Simulation summary

| formula | system | method | remark | result |
|---|---|---|---|---|
| OH/H-terminated Ge(100)-(2×1) (one of each per dimer, all OH on the same side of the dimer row) | band of the antisymmetric Hf-N stretch of N bonded to two C and Hf (mixed with the rock of CH3 bonded to N; skeletal bend at N bonded to two C and Hf; one mode per cell) at the reacting site after the step O-H* + Hf(NEtMe)4 → O-Hf(NEtMe)3* + HNEtMe, 1.3 nm² cell | PBEsol | the product may have lower forms | harm. freq. 497 cm-1 |
| loss of one Cl atom from adsorbed SiCl3 to the surface, forming SiCl2* and Cl*, on Si-terminated NiSi2(111) | - | r2SCAN+rVV10//rev-vdW-DF2 | not checked against measurements | reaction energy with each species adsorbed separately 0.15 eV |
| InGaZnO4 (amorphous, low density, 4.75 g/cm³) | In atom (bonded to 5 O; to 4 O without the defect; 2.72 Å from the defect) at interstitial H (charge -1; as a hydroxyl; nearest metals Zn at 2.4 Å, In at 2.7 Å, Ga at 3.0 Å, Zn at 3.4 Å and Zn at 4.0 Å) | r2SCAN | not checked against measurements; a learned potential made the glass; metals trap two of the electrons, and in HSE06 such forms are almost never as stable as charge +1; includes a lasting rearrangement of the glass; without the cell's charged background, about 0.2 eV higher per unit of positive charge; with the core hole its sign may differ | ΔE_B(In 1s, initial state) with respect to the pristine-film In average -0.22 eV; In 1s binding energy shift in the initial-state approximation, relative to the same atom without the defect -0.57 eV |
| the gas-phase reaction CH3CH2CH2CH3 → CH3CHCHCH3 + H2 | - | CCSD(T)//PBE0-D3(BJ) | not checked against measurements | molar reaction enthalpy at 298 K 116.8 kJ/mol |